Simulation summary

crystal & symmetry & case & theory & remark & site spin magnetisation (Voronoi-cell integration) [electrons] & d contribution to the site's PAW-sphere spin magnetisation [electrons] \\
\hline
monoclinic hafnium(IV) oxide & P2_1/c, monoclinic & Sc_Hf-H_i pair, charge -1, spin 1/2, about C1 symmetry, nucleus: Sc with 7 O at 2.10 to 2.23 Å and 1 H at 2.38 Å, part of the defect, 4.14 Å from the atom with the most spin & HSE06 & this charge is never the stable one & 0.011 & 0.011 \\